gas-phase reaction e + ZrS → Zr⁺ + S + 2e by PBE0-D3(BJ)//ωB97X-D3(BJ) (remark: not checked against measurements; a ground state's spin is unsure; an atom's spin-orbit lowering may be too small) => thermochemical threshold energy at 0 K 12.10 eV
production of GeH3⁻ plus GeH2 by dissociative attachment of a free electron to vapor-phase GeH2(GeH3) by r2SCAN-D4//ωB97X-D3(BJ) (remark: not checked against measurements) => thermochemical threshold energy at 0 K 0.49 eV
TaCl4⁻ formation through loss of neutral OH in DEA to gaseous TaCl4(OH) by r2SCAN-D4//ωB97X-D3(BJ) (remark: not checked against measurements; a ground state's spin is unsure) => thermochemical threshold energy at 0 K 2.71 eV
gas-phase dissociative ionization e⁻ + Hacnac → acnac⁺ (rearranged) + H + 2 e⁻, parent molecule: 4-methylamino-3-penten-2-one, acnac: the neutral radical of the 4-methylamino-3-penten-2-onato ligand by ωB97M-V//ωB97X-D3(BJ) => thermochemical threshold energy at 0 K 10.07 eV
gas-phase ion-pair formation e⁻ + Ir(acac)(CO)2 → Ir(CO)2⁺ + acac⁻ + e⁻, acac: acetylacetonato by PBE0-D3(BJ)//ωB97X-D3(BJ) (remark: not checked against measurements; a ground state's spin is unsure) => thermochemical threshold energy at 0 K 10.29 eV
HOBB(OH)2⁻ formation through loss of neutral OH in DEA to gaseous B2(OH)4, parent molecule: tetrahydroxydiboron by CCSD(T)//ωB97X-D3(BJ) (remark: not checked against measurements; a ground state's spin is unsure) => thermochemical threshold energy at 0 K 6.14 eV
the gas-phase dissociative ionization e⁻ + ScHEt2 → ScHEt⁺ + C2H5 + 2 e⁻ by CCSD(T)//ωB97X-D3(BJ) (remark: not checked against measurements) => thermochemical threshold energy at 0 K 8.91 eV
gas-phase dissociative ionization e⁻ + ZnEtF → ZnF + C2H5⁺ + 2 e⁻ by B2GP-PLYP-D3(BJ)//ωB97X-D3(BJ) (remark: not checked against measurements) => thermochemical threshold energy at 0 K 11.03 eV
gas-phase dissociative electron attachment e⁻ + AlH2(NHtBu) → AlH2 + NHtBu⁻ by PBE0-D3(BJ)//ωB97X-D3(BJ) (remark: not checked against measurements) => thermochemical threshold energy at 0 K 3.55 eV
gas-phase EI fragmentation pathway HCOOH + e⁻ → HOCO + H⁺ + 2e⁻, parent molecule: formic acid by ωB97M-V//ωB97X-D3(BJ) => thermochemical threshold energy at 0 K 17.70 eV
gas-phase dissociative ionization e⁻ + RhCp(CO)(PF3) → RhCp(CO) + PF3⁺ + 2 e⁻ by PBE0-D3(BJ)//ωB97X-D3(BJ) (remark: not checked against measurements; a ground state's spin is unsure) => thermochemical threshold energy at 0 K 13.63 eV
electron-impact ion-pair formation from gas-phase AlBr2I giving AlBr2⁺ and I⁻ by ωB97M-V//ωB97X-D3(BJ) (remark: not checked against measurements) => thermochemical threshold energy at 0 K 7.93 eV
gas-phase dissociative ionization e⁻ + MoCl3(NMe2) → MoCl2(NMe2) + Cl⁺ + 2 e⁻ by r2SCAN-D4//ωB97X-D3(BJ) (remark: not checked against measurements) => thermochemical threshold energy at 0 K 16.65 eV
gas-phase dissociative ionization e⁻ + Ir(MeCp)(C2H4)2 → Ir(MeCp)(C2H4) + C2H4⁺ + 2 e⁻ by B2GP-PLYP-D3(BJ)//ωB97X-D3(BJ) (remark: not checked against measurements) => thermochemical threshold energy at 0 K 12.49 eV
loss of Cl⁻ from SbCl2Br on gas-phase electron attachment to leave neutral SbClBr by B2GP-PLYP-D3(BJ)//ωB97X-D3(BJ) (remark: not checked against measurements) => thermochemical threshold energy at 0 K -0.23 eV
gas-phase dissociative electron attachment e⁻ + AlH3(PMe3) → AlH2(PMe3)⁻ + H by PBE0-D3(BJ)//ωB97X-D3(BJ) (remark: not checked against measurements) => thermochemical threshold energy at 0 K 2.93 eV
gas-phase dissociative electron attachment e⁻ + ZnMe(OSiH3) → ZnMe + SiH3O⁻ by r2SCAN-D4//ωB97X-D3(BJ) (remark: not checked against measurements) => thermochemical threshold energy at 0 K 1.41 eV
the gas-phase dissociative electron attachment e⁻ + Ru(OMe) → Ru + OCH3⁻ by ωB97M-V//ωB97X-D3(BJ) (remark: not checked against measurements; an atom's spin-orbit lowering may be too small) => thermochemical threshold energy at 0 K 1.42 eV
the gas-phase dissociative ionization e⁻ + InH2Et → InHEt⁺ + H + 2 e⁻ by r2SCAN-D4//ωB97X-D3(BJ) (remark: not checked against measurements) => thermochemical threshold energy at 0 K 9.10 eV
the gas-phase dissociative electron attachment e⁻ + Si(NH2)(OMe)3 → Si(NH2)(OMe)2⁻ + OCH3 by ωB97M-V//ωB97X-D3(BJ) (remark: not checked against measurements) => thermochemical threshold energy at 0 K 3.99 eV
gas-phase dissociative electron attachment e⁻ + In(dmae) → In⁻ + dmae, dmae: 2-dimethylaminoethoxo by B2GP-PLYP-D3(BJ)//ωB97X-D3(BJ) (remark: not checked against measurements; an atom's spin-orbit lowering may be too small) => thermochemical threshold energy at 0 K 3.79 eV
electron-impact ion-pair formation from gas-phase C3F6 giving rearranged CF3CCF2⁺ and F⁻, parent molecule: hexafluoropropene by PBE0-D3(BJ)//ωB97X-D3(BJ) (remark: not checked against measurements) => thermochemical threshold energy at 0 K 9.41 eV
reaction Zn(NH2)(g) + e⁻ → Zn(g) + NH2⁺(g) + 2e⁻ by ωB97M-V//ωB97X-D3(BJ) (remark: not checked against measurements) => thermochemical threshold energy at 0 K 12.12 eV
gas-phase dissociative ionization e⁻ + tBuSH → CH3C(CH2)(CH3)SH⁺ (rearranged) + H + 2 e⁻, parent molecule: tert-butanethiol by CCSD(T)//ωB97X-D3(BJ) (remark: not checked against measurements) => thermochemical threshold energy at 0 K 10.52 eV
the gas-phase dissociative electron attachment e⁻ + HfMe4 → HfMe3⁻ + CH3 by ωB97M-V//ωB97X-D3(BJ) (remark: not checked against measurements) => thermochemical threshold energy at 0 K 3.16 eV
the gas-phase dissociative ionization e⁻ + CoS2 → CoS⁺ + S + 2 e⁻ by PBE0-D3(BJ)//ωB97X-D3(BJ) (remark: not checked against measurements; a ground state's spin is unsure) => thermochemical threshold energy at 0 K 11.01 eV
gas-phase dissociative electron attachment e⁻ + Re(O)Me → ReMe⁻ + O by ωB97M-V//ωB97X-D3(BJ) (remark: not checked against measurements; includes a large, rough spin-orbit shift) => thermochemical threshold energy at 0 K 5.79 eV
TaF2⁻ formation through loss of neutral NH2 in DEA to gaseous TaF2(NH2) by PBE0-D3(BJ)//ωB97X-D3(BJ) (remark: not checked against measurements; a ground state's spin is unsure) => thermochemical threshold energy at 0 K 3.11 eV
gas-phase dissociative ionization e⁻ + NiF(acac) → Ni(acac) + F⁺ + 2 e⁻, acac: acetylacetonato by r2SCAN-D4//ωB97X-D3(BJ) (remark: not checked against measurements) => thermochemical threshold energy at 0 K 22.32 eV
the gas-phase dissociative electron attachment e⁻ + TiEtCl3 → TiCl3 + C2H5⁻ by PBE0-D3(BJ)//ωB97X-D3(BJ) (remark: not checked against measurements) => thermochemical threshold energy at 0 K 2.42 eV
electron-impact ion-pair formation of Ca⁺ and Br⁻ from gas-phase CaBr by CCSD(T)//ωB97X-D3(BJ) (remark: not checked against measurements) => thermochemical threshold energy at 0 K 6.32 eV
electron-impact ion-pair formation of Ti⁺ and F⁻ from gas-phase TiF by ωB97M-V//ωB97X-D3(BJ) (remark: not checked against measurements; unsure, as CCSD(T) disagrees) => thermochemical threshold energy at 0 K 9.01 eV